Within HSE06 ΔSCF on r2SCAN+rVV10 geometries, a surface Al atom (bonded to 2 F and O, and to Cl of the adsorbate; 0.2 Å above the adsorbate-free surface's top heavy atom) beside reacted SiHCl3 (split into Cl2HSi (on O) and Cl (on Al)) on amorphous Al2O3 with 7.2 F per nm² (coverage 0.90 per nm²) (remark: its lab check passed, but had no case like this; one small patch, and a learned potential made the glass; the surface is metastable, as it has a lower form; its calibration, in a metal, may not carry over; other products may be lower) is found to have a core-level Al 2p3/2 binding energy (from the vacuum level of the adsorbate-free surface, calibrated to one measured line) of 80.84 eV.

An Al atom (in C2H8AlN2; bonded to N and C, and to 2 N of the surface) of the adsorbed product of the step N-AlEt2* + N2H4 → N-AlEt(NHNH2)* + C2H6 (earlier: AlEt3 monomer binds at N-H and loses Et as C2H6) on AlN(10-10), with one NH2 on each top Al and one H on each top N (coverage 1.08 per nm²) was studied in r2SCAN ΔSCF on r2SCAN+rVV10 geometries (remark: its lab check passed, but had no case like this; its calibration, in a metal, may not carry over; the product may have lower forms), where its core-level Al 2p3/2 binding energy (from the vacuum level of the adsorbate-free surface, calibrated to one measured line) equals 77.21 eV.